First-principles data

## NiAs-type TiAs (P63/mmc, hexagonal)
DFT-PBE results
magnetic moment per atom: 0.00 μB per atom

## MnSn2 (I4/mcm, tetragonal)
DFT-r2SCAN results
magnetic moment per atom: 0.00 μB per atom

## CsHgCl3 (P3121, trigonal)
r²SCAN+rVV10 results
magnetic moment per atom: 0.00 μB per atom

## ZrV2O7 (P63/mmc, hexagonal)
r²SCAN+U results
magnetic moment per atom: 0.00 μB per atom

## AcBeGa (P63/mmc, hexagonal)
DFT-r2SCAN results
magnetic moment per atom: 0.12 μB per atom

## Rb3CrI5Cl (Amm2)
r²SCAN+rVV10 results
magnetic moment per atom: 0.00 μB per atom

## Pb2NiWO6 (Fm-3m)
r²SCAN+U results
magnetic moment per atom: 0.00 μB per atom

## LaAg3F12 (R3, rhombohedral)
DFT-r2SCAN results
magnetic moment per atom: 0.00 μB per atom

## Rb5Tl2In2I9 (Immm, orthorhombic)
DFT-r2SCAN results
magnetic moment per atom: 0.00 μB per atom

## MnZrI6 (P-31c, trigonal)
r²SCAN+U+rVV10 results
magnetic moment per atom: 0.00 μB per atom

## TaNCl2 (Imm2, orthorhombic)
DFT-PBE results
magnetic moment per atom: 0.00 μB per atom

## BiB2AsO6 (P1, triclinic)
DFT-HSE06 results
magnetic moment per atom: 0.00 μB per atom

## TaNb2Co2Si3 (Cmcm, orthorhombic)
DFT-PBE results
magnetic moment per atom: 0.00 μB per atom

## ZrI2Br (C2/m, monoclinic)
DFT-HSE06 results
magnetic moment per atom: 0.00 μB per atom

## KAuI3 (P21/c, monoclinic)
r²SCAN+rVV10 results
magnetic moment per atom: 0.00 μB per atom

## NiGe2 (Fm-3m, cubic)
DFT-r2SCAN results
magnetic moment per atom: 0.00 μB per atom

## SrPt2Si (Cmcm, orthorhombic)
DFT-PBE results
magnetic moment per atom: 0.00 μB per atom

## Li6RhBr8 (I4/mmm, tetragonal)
r²SCAN+rVV10 results
remark: the magnetic order is undecided
magnetic moment per atom: 0.07 μB per atom

## K2ZnNiF6 (P4/mmm, tetragonal)
r²SCAN+U results
magnetic moment per atom: 0.00 μB per atom

## Hf2SiTe2 (R3m, rhombohedral)
r²SCAN+rVV10 results
magnetic moment per atom: 0.00 μB per atom

## LaBe2H7 (P21/m)
DFT-r2SCAN results
magnetic moment per atom: 0.00 μB per atom

## Cu2SiSe3 (Cmc21)
HSEsol results
magnetic moment per atom: 0.00 μB per atom

## As (P-3m1, trigonal)
r²SCAN+rVV10 results
magnetic moment per atom: 0.00 μB per atom

## Rb5Co2F12 (P4/m, tetragonal)
r²SCAN+U results
remark: the magnetic order is undecided
magnetic moment per atom: 0.05 μB per atom